Relaxed structures from a DFT study of interstitial O near the interface of SiO2 on the polar faces of Al0.25Ga0.75N

They can include metastable forms and reference structures, such as a clean host or a free molecule. Learned potentials proposed many of the starting structures, and made any amorphous part.

A periodic cell (Al40Ga118H12N150O147Si66), relaxed in HSE06:
533
Lattice="11.0371 11.4701 0 -11.9201 11.4701 0 0.8757 -0.6175 24.9292" pbc="T T T"
N 2.211 8.826 0.232
N -2.983 7.176 0.487
N -9.169 8.835 0.457
N 4.665 11.143 0.498
N -3.414 18.653 0.475
N 5.465 7.897 0.63
Ga 4.077 9.323 0.616
N -6.85 11.063 0.603
N -2.071 4.156 0.689
N 3.296 5.74 0.721
N 0.162 6.459 0.699
N -6.054 7.927 0.702
N -2.511 15.625 0.696
N -5.676 16.367 0.749
N 2.858 17.178 0.728
N -0.271 17.908 0.717
N 7.788 10.325 0.837
N 1.456 11.845 0.848
N 5.799 16.353 0.75
N -1.095 1.132 0.941
N 1.044 3.401 0.857
N -0.71 9.565 0.863
N -3.689 10.316 0.855
N -10.025 11.888 0.876
N -1.547 12.598 0.946
N -4.691 13.374 0.882
N 6.796 13.371 0.875
N 0.601 14.852 0.866
N -1.15 21.031 0.859
N 3.693 14.149 0.957
N -7.782 14.173 0.961
Ga -1.185 7.716 1.242
Ga -7.378 9.299 1.226
Ga -3.886 16.879 1.248
Ga -1.611 19.179 1.239
Ga -0.317 4.71 1.335
Ga -3.448 5.404 1.25
Ga 1.929 7.058 1.252
Ga -4.255 8.507 1.313
Ga 7.219 8.511 1.301
Al 1.083 10.034 1.306
Al -10.411 10.066 1.289
Ga -8.164 12.324 1.326
Ga 3.313 12.296 1.315
Ga -0.756 16.16 1.349
Ga 1.488 18.499 1.274
Ga -2.454 2.395 1.414
Ga 2.795 3.99 1.434
Al 5.022 6.188 1.377
Al 9.497 10.854 1.441
Ga -5.12 11.552 1.36
Ga 6.357 11.553 1.361
Ga -2.902 13.861 1.419
Ga 2.353 15.434 1.431
Al 4.581 17.636 1.383
Al 0.605 1.659 1.465
Al -1.986 10.849 1.45
Al 0.164 13.103 1.454
Ga -6.006 14.645 1.507
Ga 5.469 14.63 1.505
O 3.476 9.144 2.385
N -3.443 5.448 3.241
N -1.211 7.719 3.221
N -7.367 9.229 3.227
N 1.061 9.984 3.233
N -3.877 16.922 3.242
N -1.628 19.189 3.216
N 0.671 21.456 3.207
N 0.636 1.649 3.327
N -0.307 4.693 3.283
N 5.017 6.227 3.284
N 1.955 7.003 3.26
N -4.319 8.483 3.261
N 7.19 8.478 3.255
N -2.045 10.796 3.32
N 9.451 10.794 3.314
N -5.145 11.56 3.308
N 6.355 11.572 3.307
N -8.187 12.331 3.294
N 3.296 12.311 3.291
N 0.197 13.106 3.32
N -0.743 16.159 3.293
N 4.569 17.686 3.282
N 1.54 18.483 3.26
N 2.816 4.008 3.367
N -2.94 13.877 3.36
N 8.547 13.88 3.355
N -6.005 14.677 3.417
N 5.472 14.671 3.417
N 2.373 15.464 3.365
N 4.212 9.251 3.632
Ga 1.035 3.445 3.946
Ga -2.08 4.216 3.925
Al 3.26 5.764 3.915
Ga 0.162 6.481 3.881
Ga -2.967 7.22 3.897
Al 5.512 7.934 3.95
Al -6.053 7.987 3.867
Al 2.358 8.754 3.896
Ga -0.715 9.502 3.878
Ga -3.823 10.274 3.921
Ga 7.671 10.273 3.925
Ga -6.902 11.022 3.922
Ga -9.962 11.802 3.88
Ga 1.51 11.785 3.889
Ga -1.589 12.591 3.929
Ga 9.893 12.595 3.93
Ga 3.682 14.124 3.95
Ga 0.594 14.899 3.945
Ga -2.522 15.68 3.928
Al -5.592 16.442 3.923
Al 5.882 16.444 3.922
Al 2.826 17.217 3.912
Ga -0.264 17.948 3.878
Ga -3.379 18.688 3.897
Al 1.949 20.229 3.886
Ga -1.127 20.972 3.863
Ga 4.619 11.105 4.011
Ga -4.705 13.343 3.972
Ga 6.789 13.356 3.974
Ga -7.794 14.132 3.951
N 3.238 5.763 5.82
N -2.958 7.244 5.85
N -6.061 8.025 5.778
N 5.449 8.014 5.837
N -0.716 9.512 5.824
N -9.977 11.812 5.824
N 1.502 11.808 5.834
N -5.588 16.444 5.819
N 5.887 16.441 5.817
N 2.796 17.226 5.814
N 1.967 20.209 5.812
N -1.138 20.983 5.812
N 0.999 3.447 5.877
N -2.034 4.215 5.872
N 0.181 6.449 5.858
N 2.373 8.731 5.85
N -3.858 10.309 5.877
N 7.63 10.31 5.883
N -6.879 11.01 5.886
N -1.597 12.582 5.865
N 9.884 12.583 5.865
N -4.725 13.31 5.906
N 6.759 13.311 5.909
N -7.802 14.123 5.889
N 3.675 14.118 5.889
N 0.558 14.912 5.877
N -2.474 15.686 5.874
N -0.248 17.921 5.852
N -3.384 18.718 5.852
N 4.615 11.033 5.951
Al 1.92 6.98 6.436
Al -7.332 9.254 6.448
Al 4.136 9.25 6.444
Ga 9.44 10.783 6.45
Al 1.492 18.453 6.422
Ga 0.622 1.626 6.469
Ga 2.784 3.964 6.455
Al -0.294 4.696 6.455
Ga -3.397 5.463 6.516
Ga 5.017 6.239 6.524
Ga -1.178 7.742 6.463
Ga -4.303 8.506 6.496
Ga 7.198 8.509 6.527
Ga 1.045 10.029 6.466
Ga -2.051 10.783 6.451
Al -5.153 11.558 6.483
Al 6.342 11.564 6.515
Ga -8.217 12.314 6.478
Ga 3.253 12.319 6.505
Ga 0.178 13.091 6.473
Ga -2.933 13.868 6.455
Ga 8.549 13.87 6.458
Ga -6.018 14.658 6.488
Ga 5.459 14.656 6.49
Ga 2.342 15.429 6.454
Al -0.731 16.166 6.452
Ga -3.834 16.936 6.519
Ga 4.574 17.717 6.498
Ga -1.606 19.214 6.461
Ga 0.62 21.504 6.453
N -0.294 4.664 8.338
N 1.931 6.953 8.34
N -0.733 16.138 8.336
N 1.493 18.432 8.325
N 0.653 1.579 8.413
N 2.813 3.918 8.39
N -1.202 7.77 8.409
N -7.296 9.232 8.361
N 4.182 9.23 8.366
N -10.408 10.094 8.418
N 1.063 10.097 8.43
N -2.04 10.769 8.386
N 9.446 10.767 8.386
N -5.158 11.578 8.378
N 6.332 11.58 8.403
N -8.245 12.356 8.432
N 0.21 13.049 8.416
N -2.939 13.856 8.374
N 8.541 13.855 8.377
N -6.051 14.7 8.442
N 5.427 14.697 8.444
N 2.372 15.39 8.389
N -1.637 19.241 8.408
N -3.441 5.442 8.468
N 5.065 6.242 8.509
N -4.343 8.481 8.46
N 7.147 8.484 8.483
N 3.23 12.358 8.452
N -3.881 16.916 8.472
N 4.623 17.716 8.492
Ga 0.115 6.46 8.938
Ga 2.383 8.761 8.905
Al -7.8 14.148 8.937
Al 3.678 14.149 8.943
Ga -0.319 17.932 8.936
Ga 1.945 20.232 8.91
Ga 1.035 3.39 9.035
Ga -2.06 4.165 9.017
Ga 3.28 5.68 9.036
Ga -3.819 10.282 8.997
Ga 7.67 10.284 9.016
Ga -6.914 11.041 9.018
Ga 4.566 11.038 9.024
Al -9.962 11.84 9.04
Ga -1.609 12.572 8.97
Ga 9.873 12.573 8.97
Ga -4.709 13.38 9.017
Ga 6.773 13.384 9.029
Ga 0.594 14.86 9.033
Ga -2.5 15.635 9.015
Ga 2.84 17.154 9.025
Ga -2.964 7.238 9.103
Al -6.053 8.008 9.146
Ga -0.703 9.537 9.076
Al 1.512 11.839 9.052
Al -5.595 16.42 9.142
Al 5.881 16.422 9.134
Ga -3.397 18.708 9.113
Ga -1.137 21.008 9.074
Al 5.427 8.008 9.153
N 2.362 8.687 10.839
N -7.831 14.195 10.775
N 3.647 14.198 10.778
N 1.921 20.16 10.847
N -2.043 4.104 10.926
N 0.155 6.486 10.861
N -3.783 10.291 10.914
N 7.701 10.293 10.93
N -1.618 12.586 10.872
N 9.86 12.587 10.873
N -2.484 15.575 10.926
N -0.282 17.957 10.86
N 0.993 3.308 10.98
N 3.206 5.721 11.018
N -2.943 7.24 11.042
N -6.946 11.022 11.006
N 4.534 11.02 11.014
N -9.929 11.857 10.991
N 1.549 11.856 11.001
N -4.663 13.384 10.965
N 6.816 13.387 10.976
N 0.552 14.779 10.977
N 2.765 17.194 11.007
N -6.133 8.079 11.136
N 5.347 8.077 11.144
N -0.652 9.577 11.074
N -5.603 16.4 11.102
N 5.873 16.402 11.095
N -3.379 18.711 11.051
N -1.089 21.049 11.074
Al 1.878 6.953 11.155
Al 1.438 18.424 11.163
Ga -0.28 4.673 11.52
Ga -2.045 10.831 11.534
Ga 9.439 10.833 11.541
Ga -5.124 11.583 11.509
Ga 6.353 11.584 11.52
Ga -8.119 12.466 11.476
Ga 3.36 12.467 11.485
Al -2.896 13.838 11.543
Al 8.584 13.84 11.549
Ga -0.72 16.141 11.518
Al 0.549 1.538 11.551
Ga 2.749 3.89 11.648
Al -7.532 9.335 11.65
Al 3.942 9.329 11.647
Ga 1.177 10.044 11.557
Ga -10.3 10.05 11.557
Al 0.107 13.01 11.552
Ga -6.096 14.55 11.574
Ga 5.38 14.552 11.576
Ga 2.308 15.363 11.643
Ga -3.317 5.405 11.659
Ga -1.145 7.736 11.735
Ga -4.258 8.541 11.675
Ga 7.222 8.541 11.686
Ga -3.757 16.875 11.663
Ga -1.582 19.207 11.738
Ga 4.974 6.216 11.802
Ga 4.532 17.689 11.79
O -6.831 13.47 13.03
O 4.632 13.458 13.028
O -8.775 9.728 13.105
O 2.681 9.703 13.096
O 0.233 0.936 13.163
H 2.801 3.777 13.171
O -0.209 12.424 13.167
O -2.609 13.605 13.235
O 8.881 13.605 13.239
H 2.358 15.261 13.166
O -0.103 5.149 13.255
H -0.939 7.848 13.253
O -4.988 11.394 13.278
O 6.495 11.405 13.29
O -0.546 16.611 13.255
H -1.368 19.322 13.256
O -2.789 5.242 13.374
O -3.948 8.917 13.441
O -3.232 16.722 13.38
O 7.525 8.921 13.453
O 4.975 6.058 13.632
O 4.525 17.535 13.618
O -2.397 11.043 13.709
O 9.079 11.043 13.733
Si -1.625 12.553 13.94
Si 9.859 12.55 13.948
Si -3.978 10.41 14.021
Si 7.494 10.412 14.037
Si -1.403 5.238 14.186
Si -1.843 16.701 14.188
Si -6.711 13.743 14.641
Si 4.757 13.742 14.636
O 3.281 7.697 14.682
Si -8.468 9.278 14.685
Si 2.991 9.272 14.679
O 2.813 19.164 14.657
O -5.541 14.883 14.798
O 5.925 14.888 14.771
O -7.079 10.032 14.933
O 4.358 10.07 14.914
Si 4.146 6.352 14.98
Si 3.685 17.824 14.959
O -8.189 14.174 15.136
O 3.281 14.175 15.136
O -1.308 4.007 15.223
O 3.007 5.218 15.248
O -1.408 6.553 15.167
O -1.763 15.466 15.22
O 2.548 16.687 15.219
O -1.831 18.011 15.177
O -0.839 1.462 15.478
O -4.546 10.481 15.544
O -1.298 12.922 15.477
O 6.903 10.47 15.554
O -6.309 12.48 15.55
O 5.171 12.493 15.559
O 1.162 3.233 15.697
O 0.709 14.692 15.67
Si 2.698 3.737 15.822
O 1.835 9.544 15.777
O -9.595 9.571 15.808
Si 5.361 10.922 15.848
Si 2.239 15.21 15.803
O -3.746 5.582 15.886
Si -6.089 10.916 15.852
O -4.166 17.044 15.911
Si -0.405 2.952 16.007
Si -0.854 14.411 16
Si -4.794 15.531 16.09
Si 6.669 15.539 16.064
O -6.447 6.56 16.328
O 5.055 6.554 16.348
Si -2.554 6.66 16.282
Si -2.973 18.125 16.294
O -2.877 8.251 16.525
O 8.64 8.252 16.525
O -0.61 9.652 16.619
O -1.001 21.119 16.638
O 7.694 14.481 16.726
O -3.776 14.467 16.753
Si 0.918 9.383 17.119
O -5.979 15.723 17.18
O 5.48 15.727 17.151
Si 0.527 20.875 17.152
Si -2.045 9.384 17.346
Si 9.475 9.384 17.344
O 4.875 10.572 17.34
O 3.004 3.762 17.387
O -6.548 10.577 17.355
O 2.522 15.258 17.37
O -0.861 3.046 17.57
O -2.907 10.729 17.642
O 8.613 10.734 17.617
O -1.288 14.512 17.569
Si 5.592 5.748 17.685
O -2.033 6.165 17.732
Si 5.135 17.222 17.659
O -2.455 17.641 17.75
O 1.021 7.921 17.859
O 0.649 19.419 17.9
Si -2.417 2.961 18.064
Si -2.838 14.423 18.083
O -10.057 10.55 18.227
O 1.389 10.53 18.183
O -4.576 6.268 18.486
O 6.921 6.262 18.516
Si 3.122 4.598 18.74
O 4.383 5.62 18.739
Si 2.671 16.076 18.729
O 3.933 17.095 18.72
O -1.62 8.904 18.836
O -2.037 20.384 18.843
O 1.808 5.526 18.916
Si -3.066 5.768 18.914
Si -6.544 11.027 18.905
Si 4.925 11.002 18.894
Si 8.024 11.501 18.941
O -3.019 13.046 18.885
O 8.42 13.052 18.856
Si -3.483 17.236 18.933
Si -3.457 11.505 18.976
O 1.371 17.012 18.95
O -2.908 4.156 19.057
O 4.043 12.35 19.113
O -7.445 12.368 19.087
O -3.321 15.625 19.073
Si 1.343 7.045 19.213
O -5.029 11.435 19.205
O 6.454 11.379 19.152
Si 0.955 18.543 19.255
Si 1.217 11.091 19.706
O 3.363 3.427 19.817
O -7.034 9.745 19.788
O 4.448 9.709 19.771
Si -10.237 11.089 19.759
O 2.923 14.893 19.785
O 2.58 7.802 19.918
O 1.641 12.636 19.918
O 2.112 1.159 19.99
Si 3.12 13.317 20.05
O 2.196 19.265 19.989
Si -8.331 13.321 20.073
O 0.074 6.863 20.225
Si -1.534 9.828 20.173
Si 9.952 9.848 20.172
O -0.308 10.867 20.151
O 11.185 10.879 20.176
O -2.591 6.492 20.271
O -2.832 10.764 20.275
O 8.654 10.784 20.252
O -2.992 17.956 20.29
O -0.325 18.391 20.258
Si 3.235 9.08 20.648
Si -8.204 9.094 20.707
O 2.127 10.248 20.732
O -9.355 10.225 20.794
Si -1.301 7.109 21.035
Si -1.714 18.61 21.042
O -1.422 8.703 21.305
O -1.885 20.198 21.313
O -7.539 13.355 21.476
O 3.857 13.372 21.483
O 5.364 11.256 22.028
O -6.142 11.193 22.108
O -7.835 8.643 22.228
O 3.549 8.603 22.175
O -1.405 6.443 22.542
Si -6.653 12.626 22.589
Si 4.776 12.645 22.565
O -1.772 17.963 22.559
O 1.381 7.339 23.14
O -5.327 8.634 23.188
O 4.919 15.672 23.228
O -0.003 4.277 23.292
O 2.752 4.774 23.341
O -5.426 13.375 23.346
O -6.606 15.546 23.303
O -0.443 15.762 23.298
O -4.463 17.734 23.284
O 1.13 18.786 23.268
O -1.255 1.904 23.397
O -2.701 4.07 23.388
O -4.075 6.256 23.412
Si 2.528 8.406 23.439
O 5.992 8.69 23.363
O -1.715 13.393 23.393
O 5.971 13.405 23.362
O -3.135 15.576 23.405
O 2.324 16.175 23.352
O 1.567 0.874 23.519
O 4.784 6.535 23.455
O 1.915 9.92 23.544
Ga -5.449 10.373 23.544
Ga 6.107 10.492 23.461
O 7.858 10.912 23.49
O -2.733 8.335 23.568
O 8.694 8.332 23.557
O -1.135 10.354 23.638
O -3.707 10.905 23.593
O 1.104 12.409 23.566
O 4.241 18.083 23.56
Si 2.281 19.848 23.556
Ga 1.164 5.6 23.665
Si -2.52 6.751 23.676
O -9.425 9.871 23.683
O 10.394 10.316 23.665
O 3.678 12.104 23.698
O -7.779 12.157 23.738
Ga -4.895 15.149 23.732
Ga 6.575 15.179 23.729
Ga 0.764 17.043 23.691
Si -2.926 18.221 23.662
Si -1.265 3.45 23.802
Si 4.216 5.065 23.848
Si 6.217 7.19 23.788
Si -1.704 14.935 23.81
Ga -0.174 0.58 23.892
Si -5.323 7.232 23.857
Ga -0.641 12.068 23.896
Si 3.772 16.547 23.856
Si 8.907 9.847 24.003
Si -2.603 9.855 24.017
Si -9.175 11.423 24.048
Si 2.261 11.418 24.019
H 1.947 2.76 24.764
H 0.107 9.05 24.773
H -3.85 12.722 24.787
H 7.645 12.732 24.782
H 1.499 14.209 24.772
H -0.326 20.516 24.77
H -6.833 13.595 24.878
H 4.665 13.56 24.873
